We ran DFT-r2SCAN on Ca6RuN5 [Cmcm, orthorhombic] and found that its net magnetization is 0.00 μB/atom.

When ZrTiMoRh [P4mm, tetragonal] is calculated with DFT-r2SCAN, the average interband contribution to Im(ε) in the 800–2500 nm range is 53.